{"compound": "monoclinic SnSi2Ge3", "space_group": "P21", "system": "Nb substitutional on Sn, 1/4 substitution", "method": "DFT (r2SCAN)", "calculated highest occupied to lowest unoccupied eigenvalue gap [eV]": 0.092}